Computed values

## monoclinic Ge1 Mo1 Si3 Ti3 (space group Pm, #6), -3% uniaxial deformation along [100]
PBEsol results
remark: doubtful: it relaxed to a cell whose proportions differ from the given one's by over 8%
mean density of states in a window of roughly ±0.2 eV centred on EF: 0.592 states/eV per atom
strain-induced change in total energy: 6.961 meV/atom
uniaxial stress σ (positive in tension): -4.678 GPa

## Mo1 Se1 Te1, sheet, both in-plane lattice constants changed by +3%
RPBE results
remark: doubtful
mean density of states in a window of roughly ±0.2 eV centred on EF: 0.234 states/eV per atom

## L12 PdNi3 (space group Pm-3m)
PBEsol results
mean density of states in a window of roughly ±0.2 eV centred on EF: 1.715 states/eV per atom
average Fermi velocity: 2.537 10⁵ m/s
DOS spin polarization near EF: -78.26 %
max. atomic spin moment ms: 0.747 μB

## TaMoN2 (space group P3m1), +1% uniaxial strain along [0001], other dimensions held
r2SCAN results
mean density of states in a window of roughly ±0.2 eV centred on EF: 0.313 states/eV per atom

## BaTaO3 (space group Pm-3m)
LDA results
remark: doubtful
mean density of states in a window of roughly ±0.2 eV centred on EF: 0.228 states/eV per atom

## tetragonal Co2 Fe1 In1 (space group P4/mmm, #123), at the lattice parameters of Co₂FeAl
PBE results
remark: doubtful
mean density of states in a window of roughly ±0.2 eV centred on EF: 0.351 states/eV per atom
DOS spin polarization near EF: 10.00 %

## tetragonal Fe1 Mn1 Ni1 Pt1 (space group P4mm, #99), ε_biax = -2.4% in the (110) plane, all other strains zero
revTPSS results
mean density of states in a window of roughly ±0.2 eV centred on EF: 0.648 states/eV per atom
average Fermi velocity: 3.988 10⁵ m/s
DOS spin polarization near EF: -38.69 %
max. atomic spin moment ms: 3.449 μB

## TiAlO3 (space group R3c)
LDA results
mean density of states in a window of roughly ±0.2 eV centred on EF: 0.486 states/eV per atom
DOS spin polarization near EF: 97.49 %
max. atomic spin moment ms: 1.022 μB

## B2 TaRu (space group Pm-3m)
PBE results
mean density of states in a window of roughly ±0.2 eV centred on EF: 1.554 states/eV per atom

## GdScTe2 (space group R-3m)
PBEsol results
remark: doubtful
mean density of states in a window of roughly ±0.2 eV centred on EF: 1.030 states/eV per atom
DOS spin polarization near EF: -45.38 %

## Pt2Mo-type VNi₂ (space group Immm, #71), -3% uniaxial deformation along [010]
optB88-vdW results
mean density of states in a window of roughly ±0.2 eV centred on EF: 0.865 states/eV per atom
average Fermi velocity: 3.345 10⁵ m/s

## tetragonal Ba2 Mn1 Ni1 O6 (space group P4/mmm, #123)
SCAN results
mean density of states in a window of roughly ±0.2 eV centred on EF: 0.699 states/eV per atom
DOS spin polarization near EF: -67.79 %
max. atomic spin moment ms: 2.604 μB